Simulation summary

Crystal & Case & Functional & Remark & Internuclear distance r between the attacked silicon and the leaving nitrogen [angstrom] & d(Si–Cl) between the attacked atom and the Cl from the molecule [angstrom] & d(Cl_molecule–H_transferred) [angstrom] & Separation between the departing nitrogen and the hydrogen being transferred [angstrom] \\
\hline
Si4O5N2 with an amorphous structure & reaction Si-N + HCl → Si-Cl + H-N of one molecule with one Si-N bond, reactant state with the molecule at the site, one scissile bond of 1.62 Å picked for a low-energy TS, attacked Si centre bearing 4 N, departing N bearing 2 Si at 142° to the scissile bond & r²SCAN+rVV10 & a learned potential made the glass & 1.62 & 4.16 & 1.30 & 4.82 \\